Compound	Symmetry	Case	Functional	Maximum refractive index over all polarization directions at a wavelength of 633 nm
MgS (magnesium sulfide)	F4̄3m, no. 216	gap: own, wavelength: 633, height: 127	r²SCAN+rVV10, with independent particles	2.07
Ba8Zr3Sb4O24	I4/mmm	-	r²SCAN with the gap of HSE06, with independent particles	2.00
tetragonal WBaO₄	-	-	r²SCAN with the gap of HSE06, with independent particles	1.90
Y₅Si₃N₉	Cmce, no. 64	-	r²SCAN with the gap of HSE06, with independent particles	2.55